Task: estimate the LAK ΔSCF on r2SCAN geometries result for a Ga atom (with a share of the trapped electrons; neighbours O at 1.91, 1.92 and 1.94 Å; nearest metal In at 2.69 Å; 1.72 Å from the defect) at an O vacancy holding one H (charge -1; as H on metal; the missing O was bonded to 3 In and 1 Ga; nearest metals In at 1.6 Å, Ga at 1.7 Å, In at 2.4 Å, In at 2.4 Å and Ga at 3.6 Å) in amorphous In-Ga mixed oxide with a molar In-to-Ga ratio of 1:1 (remark: not checked against measurements; a learned potential made the glass; metals trap two of the electrons, and in HSE06 such forms are almost never as stable as charge +1; without the cell's charged background, about 0.2 eV higher per unit of positive charge).
Answer: Ga 2p binding energy relative to the average for gallium in the defect-free film 0.16 eV

Q: What does r²SCAN give for an O atom (neighbours Zn at 1.94 Å (which has 4 O), Zn at 2.03 Å (4 O), Zn at 2.03 Å (4 O), Zn at 2.06 Å (3 O); 2.98 Å from the defect) at interstitial H (charge -1; as H on metal; nearest metals Zn at 1.7 Å, Zn at 1.8 Å, Zn at 2.3 Å, Zn at 2.4 Å and Zn at 2.7 Å) in amorphous Ga-Zn mixed oxide with a molar Ga-to-Zn ratio of 1:1 (remark: not checked against measurements; a learned potential made the glass; usually not the lowest form at this charge; includes a lasting rearrangement of the glass; without the cell's charged background, about 0.2 eV higher per unit of positive charge; with the core hole its sign may differ)?
A: The initial-state O 1s core-level binding energy shift relative to the O average in the defect-free film is -0.14 eV and the O 1s binding energy shift without final-state effects, relative to the same atom in the absence of the defect is 0.65 eV.

Q: What does HSE give for S migration by the interstitial mechanism in MgO (Fm-3m) (path: the lowest for long-range travel, charge 0) (remark: not checked against measurements)?
A: The diffusion energy barrier is 1.11 eV.

Q: What does harmonic transition-state theory on optB88-vdW//rev-vdW-DF2 give for the reaction Al(CH3)3* → Al(CH3)2* + CH3* on Al-terminated θ-CuAl2(001) precovered with 6.8 I per nm² (1.46 nm² cell) (remark: the same calculation in rev-vdW-DF2 missed its lab check on clean surfaces' barriers; the surface itself rearranges; the layer rearranges into a higher form than its reference, and a lower one may exist; any barrier to entering the layer is left out; only an estimate, as no saddle converged)?
A: The log10 of the reactive sticking coefficient at 300 °C, neglecting site blocking by the layer is -7.4.

Task: estimate the r2SCAN+rVV10//rev-vdW-DF2 result for the reaction AlH3(N(CH3)3)* → AlH2(N(CH3)3)* + H* on Al/Rh-terminated RhAl(110) precovered with 3.0 CH2CHCH2 per nm² (slab cell with a surface area of 1.01 nm²) (remark: the same calculation in rev-vdW-DF2 missed its lab check on clean surfaces' barriers).
Answer: ETS − EIS, with the adsorbed reactant as initial state 0.22 eV, transition-state energy referenced to the vapor-phase reactant -2.54 eV and ETS(covered) − ETS(clean), both relative to the gas phase 1.01 eV

Task: estimate the PBEsol on r2SCAN+rVV10 geometries result for a shorted FeCAP made of (001)-oriented Pca21 Hf0.5Zr0.5O2 and W(110) electrodes (8 cation planes thick, ordered alloy, bcc W strained to fit the film, abrupt single-domain model, polarization counted from cubic fluorite, with 1/2 O added and 1/2 H added for each outermost cation at its top interface, polarized toward the top interface) (remark: not checked against measurements).
Answer: Ez in the film (+z along the out-of-plane polarization) 1.0 MV/cm

Task: estimate the RPBE//rev-vdW-DF2 result for NH3* dissociation to NH2* + H* on CO/Mo(321) with 9.0 CO species/nm² (slab cell with a surface area of 1.11 nm²) (remark: the layer has a lower arrangement that the search missed; the search may have missed a lower arrangement of the layer; any barrier to entering the layer is left out).
Answer: transition-state energy referenced to the vapor-phase reactant 0.90 eV

Task: estimate the optB86b-vdW result for a parallel bilayer of H-WTe2 on HfS2 in AbC AbA stacking (stacking written from the bottom layer up, anion sites capitalized, lattice mismatch fully accommodated by strain) (remark: not checked against measurements; rough, as the gap is nearly or fully closed).
Answer: VBM relative to the vacuum level above -4.897 eV and conduction-band minimum (CBM) measured from the upper-surface vacuum level -4.903 eV